DFT results

We ran r2SCAN meta-GGA on Nb3V8Au intermetallic (#156) and found that its DOS at the Fermi level is 1.01 per eV per atom.

We ran r2SCAN meta-GGA on CaSc3Ag4 intermetallic (#123) and found that its DOS at the Fermi level is 0.73 per eV per atom.

We ran r2SCAN meta-GGA on the strontium rhodium germanide Sr3RhGe3 (#63) and found that its DOS at the Fermi level is 0.54 per eV per atom.

When Ba4PdZn intermetallic (#15) is calculated with r2SCAN meta-GGA, the DOS at the Fermi level is 0.74 per eV per atom.

When MnCu5Al2 (P4/mmm) is calculated with r2SCAN meta-GGA, the DOS at the Fermi level is 0.26 per eV per atom.

When Sc2CuAl9 intermetallic (#123) is calculated with r2SCAN meta-GGA, the DOS at the Fermi level is 0.33 per eV per atom.

We ran r2SCAN meta-GGA on CuAuGa (P42/mmc) and found that its DOS at the Fermi level is 0.28 per eV per atom.

We ran r2SCAN meta-GGA on UCrOSe2 (#12) and found that its DOS at the Fermi level is 0.63 per eV per atom.

When HfTaCr4 intermetallic (#216) is calculated with r2SCAN meta-GGA, the DOS at the Fermi level is 0.52 per eV per atom.

We ran r2SCAN meta-GGA on CsCl-type CuGd and found that its DOS at the Fermi level is 0.51 per eV per atom.

When La5Ir2AuIn2 intermetallic (#127) is calculated with r2SCAN meta-GGA, the DOS at the Fermi level is 0.61 per eV per atom.

When NiCa2IO6 (#14) is calculated with r²SCAN+U, the DOS at the Fermi level is 0.081 per eV per atom.

We ran r2SCAN meta-GGA on dinickel phosphide (#62) and found that its DOS at the Fermi level is 0.66 per eV per atom.

We ran r2SCAN meta-GGA on Ru2Sb3Te (#6) and found that its DOS at the Fermi level is 0.19 per eV per atom.

We ran r2SCAN meta-GGA on the rhodium telluride Rh2Te (#62) and found that its DOS at the Fermi level is 0.26 per eV per atom.

We ran r2SCAN meta-GGA on NbAgGa2 intermetallic (#123) and found that its DOS at the Fermi level is 0.23 per eV per atom.

When WBe12 intermetallic (#139) is calculated with r2SCAN meta-GGA, the DOS at the Fermi level is 0.092 per eV per atom.

When C36 Fe2Hf (#194) is calculated with r2SCAN meta-GGA, the DOS at the Fermi level is 0.52 per eV per atom.

When La3Pd4Ag2 intermetallic (#12) is calculated with r2SCAN meta-GGA, the DOS at the Fermi level is 0.43 per eV per atom.

When the strontium neptunium arsenide SrNpAs2 (#166) is calculated with r²SCAN+rVV10, the DOS at the Fermi level is 0.32 per eV per atom.

We ran r2SCAN meta-GGA on Sc2Cu3Si (P63/mmc) and found that its DOS at the Fermi level is 0.51 per eV per atom.

When ordered ScAs0.5P0.5 (#194) is calculated with r2SCAN meta-GGA, the DOS at the Fermi level is 0.12 per eV per atom.

When PdAg5Au4 intermetallic (#123) is calculated with r2SCAN meta-GGA, the DOS at the Fermi level is 0.28 per eV per atom.

When Fe3CuSb12 (R-3) is calculated with r2SCAN meta-GGA, the DOS at the Fermi level is 0.016 per eV per atom.